Simulation summary

* copper [Fm-3m], random distribution of Ni on the Cu sublattice, 5.8 for every 100 atomic sites of the perfect crystal: PBEsol d_min(Ni–Ni) 2.46 angstrom, closest Ni···Cu contact 2.48 angstrom, d_min(Cu–Cu) 2.48 angstrom